DFT results

hexagonal W2MoSe6 (P-6m2, No. 187), +0.75% (0001) biaxial strain | rev-vdW-DF2 | m_h* (harmonic average over directions): 0.950 m₀ | strain-induced change in total energy: 1.472 meV atom⁻¹ | ⟨σ_∥⟩ (tension positive): 1.561 GPa
cubic ordered Ga0.25Al0.75P (P-43m, No. 215) | DFT (PBEsol) | m_h* (harmonic average over directions): 0.312 m₀
C2H8BrN (C2/m), on the lattice of C2H8IN | N12 (remark: doubtful) | m_h* (harmonic average over directions): 9.225 m₀
Ta4Ir5P5 (I-4), at 4 GPa | DFT (PBEsol) | m_h* (harmonic average over directions): 2.165 m₀
monoclinic Ba6SSe3Te2 (C2/m, No. 12) | r2SCAN meta-GGA | m_h* (harmonic average over directions): 0.520 m₀
triclinic C8H6CrSe4 (P-1, No. 2) | rVV10 (remark: doubtful) | m_h* (harmonic average over directions): 1.914 m₀
tetragonal magnesium tantalate (P42/mnm, No. 136) | DFT (PBEsol) | m_h* (harmonic average over directions): 1.986 m₀
rhombohedral BeCd6Se7 (R3, No. 146) | DFT-LDA | m_h* (harmonic average over directions): 0.159 m₀
Sn3S5Se (R3) | rMS-RPBEl | m_h* (harmonic average over directions): 1.107 m₀
orthorhombic benzene (Pbca, No. 61), +0.75% (010) biaxial strain | rVV10 | m_h* (harmonic average over directions): 2.368 m₀ | strain-induced change in total energy: 0.025 meV atom⁻¹ | ⟨σ_∥⟩ (tension positive): 0.099 GPa
tetragonal Ba2SrSn2O7 (I4/mmm, No. 139) | DFT (PBEsol) (remark: doubtful) | m_h* (harmonic average over directions): 1.669 m₀
rhombohedral CBrN (R3m, No. 160) | PBEsol+D3 | m_h* (harmonic average over directions): 1.909 m₀
C10H16N2S2 (P-1), at 1 GPa | rVV10 | m_h* (harmonic average over directions): 1.736 m₀
tetragonal CaInGaTe4 (I-4, No. 82) | DFT (PBEsol) | m_h* (harmonic average over directions): 0.488 m₀
chalcopyrite CuBSe2, under 6 GPa | SCAN | m_h* (harmonic average over directions): 0.393 m₀
C2H12N12O4 (C2/c), at 4 GPa | r2SCAN+D3(BJ) (remark: doubtful) | m_h* (harmonic average over directions): 8.624 m₀